First-principles data

amorphous gallium zinc oxide with an atomic Ga:Zn ratio of 1:5, Zn atom (bonded to 4 O; 3.90 Å from the defect) at interstitial H (charge -1; as H on metal; nearest metals Zn at 1.7 Å, Zn at 1.7 Å, Ga at 2.9 Å, Zn at 3.2 Å and Zn at 3.2 Å) by HSE06 on r2SCAN geometries (remark: such values missed their lab check; a learned potential made the glass; usually not the lowest form at this charge) => ⁶⁷Zn quadrupolar coupling constant C_Q -15.2 MHz
amorphous indium zinc oxide with an atomic In:Zn ratio of 1:5, Zn atom (bonded to 5 O; to 4 O without the defect; 3.71 Å from the defect) at an O vacancy holding one H (charge -1; as H on metal; the missing O was bonded to 2 In and 1 Zn; nearest metals In at 1.7 Å, Zn at 1.8 Å, In at 2.6 Å, Zn at 2.8 Å and In at 3.0 Å) by LAK on r2SCAN geometries (remark: such values missed their lab check; a learned potential made the glass; it may ionize in a larger cell; metals trap two of the electrons, and in HSE06 such forms are almost never as stable as charge +1) => ⁶⁷Zn quadrupolar coupling constant C_Q -12.2 MHz
amorphous indium zinc oxide with an atomic In:Zn ratio of 1:1, Zn atom (bonded to 4 O at 1.92 to 2.03 Å) (the highest in coupling of 3 such), sample 7, generated by quenching, no defect introduced by LAK on r2SCAN geometries (remark: such values missed their lab check; a learned potential made the glass) => ⁶⁷Zn quadrupolar coupling constant C_Q 20.9 MHz
amorphous InGaZnO_x (In/Ga/Zn molar ratio 1/2/1), Zn atom (neighbours O at 1.85, 1.90 and 2.00 Å; nearest metal Zn at 2.82 Å; 2.08 Å from the defect) at an O vacancy (charge +2; the missing O was bonded to 2 Ga and 1 Zn; nearest metals Zn at 2.1 Å, Ga at 2.3 Å, Ga at 2.9 Å, Ga at 3.0 Å and Zn at 3.7 Å) by LAK on r2SCAN geometries (remark: such values missed their lab check; a learned potential made the glass; the sign means little, as η is near 1) => ⁶⁷Zn quadrupolar coupling constant C_Q 43.5 MHz, quadrupolar asymmetry parameter η$_Q$ 0.83
amorphous InGaZnO_x (In/Ga/Zn molar ratio 1/3/6), Zn atom (bonded to 3 O; to 4 O without the defect; 2.01 Å from the defect) at an O vacancy holding one H (charge -1; as H on metal; the missing O was bonded to 1 Ga and 3 Zn; nearest metals Zn at 1.5 Å, Ga at 1.7 Å, Zn at 2.0 Å, Zn at 2.3 Å and Ga at 3.4 Å) by HSE06 on r2SCAN geometries (remark: such values missed their lab check; a learned potential made the glass; metals trap two of the electrons, and in HSE06 such forms are almost never as stable as charge +1) => ⁶⁷Zn quadrupolar coupling constant C_Q -17.4 MHz
low-density a-InGaZnO$_4$ model with ρ = 5.53 g·cm⁻³, Zn atom (bonded to 4 O; 3.72 Å from the defect) at an O vacancy holding one H (charge -1; as H on metal; the missing O was bonded to 3 In and 1 Zn; nearest metals Zn at 2.1 Å, In at 2.3 Å, In at 2.5 Å, In at 2.5 Å and In at 2.8 Å) by DFT-r2SCAN (remark: such values missed their lab check; a learned potential made the glass; it may ionize in a larger cell; metals trap two of the electrons, and in HSE06 such forms are almost never as stable as charge +1) => ⁶⁷Zn quadrupolar coupling constant C_Q -28.0 MHz, quadrupolar asymmetry parameter η$_Q$ 0.79
amorphous gallium zinc oxide with an atomic Ga:Zn ratio of 1:1, Zn atom (bonded to 3 O; to 4 O without the defect; 1.62 Å from the defect) at an O vacancy (charge 0; the missing O was bonded to 1 Ga and 2 Zn; nearest metals Ga at 1.5 Å, Zn at 1.6 Å, Zn at 1.7 Å, Zn at 3.5 Å and Zn at 3.6 Å) by HSE06 on r2SCAN geometries (remark: such values missed their lab check; a learned potential made the glass) => ⁶⁷Zn quadrupolar coupling constant C_Q 16.3 MHz
amorphous indium zinc oxide with an atomic In:Zn ratio of 1:2, Zn atom (bonded to 3 O; to 4 O without the defect; 2.43 Å from the defect) at an O vacancy holding one H (charge +1; as H on metal; the missing O was bonded to 5 Zn; nearest metals Zn at 1.9 Å, Zn at 2.0 Å, Zn at 2.1 Å, Zn at 2.4 Å and Zn at 2.5 Å) by HSE06 on r2SCAN geometries (remark: such values missed their lab check; a learned potential made the glass) => ⁶⁷Zn quadrupolar coupling constant C_Q 52.2 MHz
amorphous In-Ga-Zn oxide (In:Ga:Zn = 2:1:2), Zn atom (bonded to 4 O; 3.48 Å from the defect) at an O vacancy holding one H (charge -1; as H on metal; the missing O was bonded to 2 In and 2 Zn; nearest metals In at 2.0 Å, Zn at 2.0 Å, In at 2.1 Å, Zn at 2.3 Å and Ga at 3.4 Å) by LAK on r2SCAN geometries (remark: such values missed their lab check; a learned potential made the glass; it may ionize in a larger cell; metals trap two of the electrons, and in HSE06 such forms are almost never as stable as charge +1) => ⁶⁷Zn quadrupolar coupling constant C_Q 18.0 MHz
amorphous gallium zinc oxide with an atomic Ga:Zn ratio of 1:2, Zn atom (bonded to 4 O; 3.52 Å from the defect) at interstitial H (charge +1; as a hydroxyl; nearest metals Ga at 2.5 Å, Zn at 2.5 Å, Zn at 2.8 Å, Ga at 3.0 Å and Zn at 3.3 Å) by DFT-r2SCAN (remark: such values missed their lab check; a learned potential made the glass; includes a lasting rearrangement of the glass) => ⁶⁷Zn quadrupolar coupling constant C_Q 33.4 MHz, quadrupolar asymmetry parameter η$_Q$ 0.19
amorphous InGaZnO_x (In/Ga/Zn molar ratio 10/1/1), Zn atom (bonded to 4 O; 3.60 Å from the defect) at an O vacancy holding one H (charge -1; as H on metal; the missing O was bonded to 4 In; nearest metals In at 2.0 Å, In at 2.5 Å, In at 2.5 Å, Ga at 2.7 Å and In at 3.2 Å) by DFT-r2SCAN (remark: such values missed their lab check; a learned potential made the glass; it may ionize in a larger cell; metals trap two of the electrons, and in HSE06 such forms are almost never as stable as charge +1; includes a lasting rearrangement of the glass) => ⁶⁷Zn quadrupolar coupling constant C_Q -15.8 MHz, quadrupolar asymmetry parameter η$_Q$ 0.09
amorphous InGaZnO_x (In/Ga/Zn molar ratio 5/1/3), Zn atom (bonded to 3 O; to 4 O without the defect; 1.47 Å from the defect) at an O vacancy (charge 0; the missing O was bonded to 2 In and 2 Zn; nearest metals Zn at 1.5 Å, In at 1.9 Å, In at 2.0 Å, Zn at 2.9 Å and Zn at 3.5 Å) by LAK on r2SCAN geometries (remark: such values missed their lab check; a learned potential made the glass; the structure isn't a minimum in HSE06) => ⁶⁷Zn quadrupolar coupling constant C_Q -14.9 MHz
amorphous InGaZnO_x (In/Ga/Zn molar ratio 1/1/4), Zn atom (bonded to 5 O; 3.68 Å from the defect) at interstitial H (charge -1; as H on metal; nearest metals Zn at 1.6 Å, Ga at 2.2 Å, Ga at 2.6 Å, Ga at 3.0 Å and Zn at 3.1 Å) by HSE06 on r2SCAN geometries (remark: such values missed their lab check; a learned potential made the glass; usually not the lowest form at this charge; includes a lasting rearrangement of the glass) => ⁶⁷Zn quadrupolar coupling constant C_Q 22.3 MHz
amorphous In-Zn oxide (In:Zn = 1:3), Zn atom (bonded to 4 O; 3.85 Å from the defect) at an O vacancy (charge +2; the missing O was bonded to 4 Zn; nearest metals Zn at 1.8 Å, Zn at 1.9 Å, Zn at 2.0 Å, Zn at 2.1 Å and Zn at 3.0 Å) by DFT-r2SCAN (remark: such values missed their lab check; a learned potential made the glass) => ⁶⁷Zn quadrupolar coupling constant C_Q -21.0 MHz, quadrupolar asymmetry parameter η$_Q$ 0.59
amorphous InGaZnO_x (In/Ga/Zn molar ratio 2/1/3), Zn atom (bonded to 3 O; to 4 O without the defect; 1.67 Å from the defect) at an O vacancy holding one H (charge -1; as H on metal; the missing O was bonded to 2 In and 2 Zn; nearest metals Zn at 1.7 Å, In at 1.8 Å, Zn at 2.0 Å, In at 2.4 Å and In at 3.5 Å) by LAK on r2SCAN geometries (remark: such values missed their lab check; a learned potential made the glass; it may ionize in a larger cell; metals trap two of the electrons, and in HSE06 such forms are almost never as stable as charge +1) => ⁶⁷Zn quadrupolar coupling constant C_Q -13.3 MHz
amorphous indium zinc oxide with an atomic In:Zn ratio of 2:1, Zn atom (bonded to 5 O at 2.01 to 2.39 Å), sample 4, generated by quenching, no defect introduced by LAK on r2SCAN geometries (remark: such values missed their lab check; a learned potential made the glass) => ⁶⁷Zn quadrupolar coupling constant C_Q -10.6 MHz
amorphous InGaZnO_x (In/Ga/Zn molar ratio 1/4/1), Zn atom (bonded to 4 O; 3.75 Å from the defect) at an O vacancy (charge 0; the missing O was bonded to 1 In, 1 Ga and 1 Zn; nearest metals Ga at 1.5 Å, In at 1.8 Å, Zn at 2.5 Å, Ga at 3.3 Å and Ga at 3.5 Å) by DFT-r2SCAN (remark: such values missed their lab check; a learned potential made the glass) => ⁶⁷Zn quadrupolar coupling constant C_Q -17.5 MHz, quadrupolar asymmetry parameter η$_Q$ 0.76
amorphous indium zinc oxide with an atomic In:Zn ratio of 5:1, Zn atom (bonded to 4 O; 3.17 Å from the defect) at interstitial H (charge +1; as a hydroxyl; nearest metals Zn at 2.5 Å, In at 2.6 Å, In at 2.6 Å, In at 3.0 Å and Zn at 3.2 Å) by LAK on r2SCAN geometries (remark: such values missed their lab check; a learned potential made the glass) => ⁶⁷Zn quadrupolar coupling constant C_Q -22.0 MHz
amorphous InGaZnO_x (In/Ga/Zn molar ratio 4/1/1), Zn atom (bonded to 4 O at 1.89 to 2.06 Å), sample 7, generated by quenching, no defect introduced by r2SCAN with semicore states (remark: such values missed their lab check; a learned potential made the glass) => ⁶⁷Zn quadrupolar coupling constant C_Q 23.8 MHz
amorphous InGaZnO_x (In/Ga/Zn molar ratio 5/1/6), Zn atom (bonded to 5 O at 1.97 to 2.20 Å), sample 5, generated by quenching, no defect introduced by LAK on r2SCAN geometries (remark: such values missed their lab check; a learned potential made the glass) => ⁶⁷Zn quadrupolar coupling constant C_Q 7.3 MHz
amorphous Ga-Zn oxide (Ga:Zn = 2:1), Zn atom (neighbours O at 1.95, 1.99, 2.01 and 2.02 Å; nearest metal Zn at 2.94 Å; 2.43 Å from the defect) at interstitial H (charge +1; as a hydroxyl; nearest metals Ga at 2.4 Å, Zn at 2.4 Å, Ga at 2.6 Å, Ga at 3.1 Å and Ga at 3.3 Å) by DFT-r2SCAN (remark: such values missed their lab check; a learned potential made the glass) => ⁶⁷Zn quadrupolar coupling constant C_Q 34.8 MHz, quadrupolar asymmetry parameter η$_Q$ 0.27
amorphous InGaZnO_x (In/Ga/Zn molar ratio 1/3/2), Zn atom (bonded to 4 O; 2.44 Å from the defect) at interstitial H (charge +1; as a hydroxyl; nearest metals Zn at 2.2 Å, Zn at 2.4 Å, In at 2.6 Å, Zn at 2.6 Å and Ga at 2.9 Å) by HSE06 on r2SCAN geometries (remark: such values missed their lab check; a learned potential made the glass) => ⁶⁷Zn quadrupolar coupling constant C_Q 13.8 MHz
amorphous In-Ga-Zn oxide (In:Ga:Zn = 3:1:2), Zn atom (bonded to 4 O; 2.73 Å from the defect) at an O vacancy (charge +2; the missing O was bonded to 2 In and 1 Zn; nearest metals Zn at 2.2 Å, In at 2.3 Å, In at 2.4 Å, Zn at 2.7 Å and In at 3.0 Å) by DFT-r2SCAN (remark: such values missed their lab check; a learned potential made the glass; includes a lasting rearrangement of the glass; the sign means little, as η is near 1) => ⁶⁷Zn quadrupolar coupling constant C_Q -13.1 MHz, quadrupolar asymmetry parameter η$_Q$ 0.90
amorphous InGaZnO_x (In/Ga/Zn molar ratio 2/3/1), Zn atom (bonded to 4 O; 2.74 Å from the defect) at an O vacancy holding one H (charge -1; as H on metal; the missing O was bonded to 1 In, 2 Ga and 1 Zn; nearest metals In at 1.6 Å, Ga at 2.0 Å, Ga at 2.1 Å, Zn at 2.7 Å and Ga at 3.5 Å) by HSE06 on r2SCAN geometries (remark: such values missed their lab check; a learned potential made the glass; it may ionize in a larger cell; metals trap two of the electrons, and in HSE06 such forms are almost never as stable as charge +1) => ⁶⁷Zn quadrupolar coupling constant C_Q 47.7 MHz